Within TPSS, NiPS in P213 is found to have a density of states within about 0.4 eV of the Fermi energy of 0.518 states/eV per atom.
Within DFT-PBEsol, VPd3Ni2Ge3 (vanadium palladium nickel germanide) in Amm2 is found to have a density ρ of 9.442 g/cm³, a mean NN distance of 2.438 Å, an a of 3.693 Å, a unit-cell edge length b of 10.52 Å, a lattice parameter c of 6.385 Å and a mean separation ⟨d⟩ between germanium and its 9 closest neighbors of 2.528 Å.
Within PBE+D3(BJ), an isolated sheet of Mo2Se3Te in Pmc21 (1 layer) (remark: doubtful) is found to have an ionization energy of 4.91 eV.
Neutral interstitial Cu in Ba2HfO4 (barium hafnium oxide) in I4/mmm (35-atom cell) was studied in DFT-PBE, where its largest displacement magnitude among host-lattice atoms equals 0.497 Å.
intermetallic Pt4AlGa7 in P-43m was studied in MACE-MPA-0 (machine-learned potential), where its bulk modulus B0 equals 93 GPa.
Within PET-OMAD-S (machine-learned potential), InB3N4 in P-43m is found to have a bulk modulus B0 of 270 GPa.
Ti3W3Al2C4 in P-3m1 was studied in DFT-PBE, where its a equals 3.070 Å and its lattice parameter c equals 18.58 Å.
1T-HfS2 was studied in DFT-HSE06, where its calculated minimum vertical band gap equals 2.687 eV.
Within revPBE+D3(BJ), the (010) surface of In4AlP3Sb2 in Cm (6.4 Å film) is found to have a calculated minimum vertical band gap of 0.737 eV.
Within r2SCAN+D3(BJ), an isolated sheet of Ga4SeS3 in Cm (1 layer) is found to have a CBM effective mass of 0.24 mₑ.
SnSi5C6 in Pm was studied in DFT-r2SCAN, where its volume per atom equals 11.2 A^3/atom.
Within PBE+D3(BJ), a sheet of MoSTe in Cm (1 layer) is found to have a mean NN distance of 2.504 Å, a height difference Δz between the highest and lowest atoms of 3.733 Å, an a of 3.329 Å and a unit-cell edge length b of 5.711 Å.